DFT results

Crystal  Symmetry  System  Method  Remark  Result  expt.
GaIn$_3$B$_4$As$_6$Sb$_2$  P1  -  DFT (r2SCAN)  -  V/N 20.9 Å3/atom  -
Y3ScAg2  P4/mmm  (110) surface, 5.0 Å film  hybrid DFT (HSE06)  -  vacuum work function 2.98 eV  -
wolframite-type ferrous molybdate  P2/c  -  DFT (PBEsol)  -  length of lattice vector a 4.604 angstrom; lattice parameter b 5.615 angstrom; lattice constant c 4.891 angstrom; calculated density 5.669 g/cm^3; mean nearest-neighbour (NN) spacing 1.876 angstrom; β angle of the conventional unit cell 90.47 degrees  FeMoO4 (β (MnMoO4 type, monoclinic), C2/m): density 4.368 g/cm³ (X-ray density)
CoIr$_2$Mo  Amm2  Fe incorporated on the Ir sublattice (site 2 of 3), 1 in 16  DFT (PBEsol)  -  density of states within about 0.4 eV of the Fermi energy 0.754 states/eV per atom; spin polarisation near the Fermi level 2.69 %; total spin magnetic moment of the cell 3.771 μ_B; highest spin moment of any atom 0.724 μ_B  -
(100)-oriented CuRhSe$_4$ surface  P2/m  19.2 Å film  DFT (PBEsol)  -  vacuum work function 5.65 eV  -
(11$\bar{2}$0)-oriented NbTiZr$_2$N$_4$ surface  P$\bar{6}$m2  6.1 Å film  r²SCAN+rVV10  -  density of states within about 0.2 eV of the Fermi energy 0.384 states/eV per atom  -
TiHf$_3$Pb$_4$O$_{12}$  Pm  -  r²SCAN+rVV10  -  theoretical max. energy gap near E$_F$ 3.242 eV; theoretical energy separation between the highest filled and lowest empty states 3.242 eV  -
(001)-oriented NbVO$_4$ surface  I4$_1$/a  10.1 Å film  DFT (PBEsol)  doubtful: the cells may differ in a second way, such as a distortion that only some of them made, so their differences needn't come from the stated change  surface energy σ 0.31 J m⁻²  -
Au$_8$TaZr  Cmmm  -  HSEsol  doubtful: the cell and its end members may not have kept one structure  ΔH$_{mix}$ relative to TaAu$_4$ (I4/mmm) and ZrAu$_4$ (I4/mmm) 71.89 meV per atom  -
ZnGeO$_3$ ilmenite  -  -  DFT (r2SCAN)  -  length of lattice vector a 4.966 angstrom; lattice constant c 13.85 angstrom  a = 4.957, c = 13.86 Å (ilmenite type, high-pressure phase)
VCa$_2$O$_3$  Immm  -  r²SCAN+D3(BJ)  -  theoretical max. energy gap near E$_F$ 2.207 eV; theoretical energy separation between the highest filled and lowest empty states 2.207 eV  -
Ga$_4$CuPt$_3$Ca$_2$  P$\bar{4}$m2  Sc incorporated on the Ca sublattice, 1 in 8  PET-MAD-S 1.6 (machine-learned potential)  -  substitution energy 0.42 eV  -
(001)-oriented tetragonal ReCsO$_4$ surface  I4$_1$/amd  14.7 Å film  TPSS  -  electron affinity 3.07 eV  -
ZnFeTa$_4$  P4/mcc  -  hybrid DFT (HSE06)  -  density of states within about 0.4 eV of the Fermi energy 0.728 states/eV per atom  -
Ni$_5$Fe$_4$  -  (100) film, about 11 Å thick ({110} on the underlying cubic axes)  DFT (PBEsol)  -  length of lattice vector a 3.431 angstrom; lattice parameter b 7.524 angstrom; mean nearest-neighbour (NN) spacing 2.418 angstrom; thickness d from the bottommost to the topmost atom 9.985 angstrom  -
Rb2CuCl2Br2  Cmce  (100) surface, 8.1 Å film  PET-OMat-S (machine-learned potential)  -  surface energy σ 0.05 J m⁻²  -
PdCoO$_3$  R$\bar{3}$  -  PBEsol+DMFT  -  largest persistent d-electron local moment in the paramagnet 0.513 μ_B; max. instantaneous d moment 1.364 μ_B  -
V$_5$Si  Cmmm  -  DFT (r2SCAN)  -  length of lattice vector a 4.079 angstrom; lattice parameter b 12.29 angstrom; lattice constant c 3.125 angstrom; calculated density 5.995 g/cm^3; mean nearest-neighbour (NN) spacing 2.539 angstrom; average distance from V to its 8 nearest neighbors 2.571 angstrom  -
VIr7  Fm-3m  neutral O interstitial, 32-atom cell  vdW-DF-cx  -  density of states within about 0.4 eV of the Fermi energy 0.752 states/eV per atom  -
(001)-oriented InAg$_8$ surface  I4/mmm  6.2 Å film  r²SCAN+SOC  -  vacuum work function 4.23 eV  -
(100)-oriented TlFe$_2$Se$_2$ surface  I4/mmm  5.4 Å film  DFT (r2SCAN)  -  surface energy σ 0.49 J m⁻²  -
LiBr  -  (11-20) film, about 8 Å thick, with Cl for the outermost Br  PBEsol+D3(BJ)  -  electron affinity 1.93 eV  -
NiRuSrSi$_2$  I$\bar{4}$m2  -  DFT (r2SCAN)  -  length of lattice vector a 4.017 angstrom; lattice constant c 10.83 angstrom  -
HfSnPtSe6  -  sheet  r²SCAN+rVV10  -  electron affinity 4.83 eV  -